Y5AuAl4 (space group P4/mmm) by r²SCAN => hyperbolic bandwidth 0.00 eV, average interband ε₂ between 800 and 2500 nm 31